Simulation summary

r²SCAN+rVV10 gives Ir₂CrO₇ (P2₁/c, monoclinic) an E_f of -1.21 eV atom⁻¹. r²SCAN predicts that PdLa₂As₂ (P6₃/mmc, hexagonal) has a bulk modulus B0 of 86 GPa. r²SCAN gives Ti3Mn4AlH (Pmmm) an E_f of -0.22 eV atom⁻¹. r²SCAN gives MoNiCuO₅ (C2/c, monoclinic) an average volume per atom of 12.1 Å³ per atom. r²SCAN gives the (10-10) surface of Zr2TiO6 (P-62m) a γ_surf of 0.62 J m⁻². r²SCAN+rVV10 predicts that Na3CdBiO (Cmcm) has an E_f of -0.82 eV atom⁻¹. r²SCAN+U gives Mg₂MnAl₂V₃O₁₉P₄HF (P1, triclinic) an average volume per atom of 12.0 Å³ per atom. r²SCAN+rVV10 predicts that Nb₂TaMnS₆ (Cmcm, orthorhombic) has an E_f of -1.29 eV atom⁻¹.